Simulation summary

monoclinic Sr₂TiMoO₆ in C2/m, monoclinic | DFT-HSE06 | largest absolute integrated magnetization in any Mo atomic sphere: 0.99 μ_B
triclinic C₈H₁₈N₂O₁₂Se₂V₂ in P1̄, triclinic | r²SCAN+U+rVV10 | ΔH_f: -0.76 eV/atom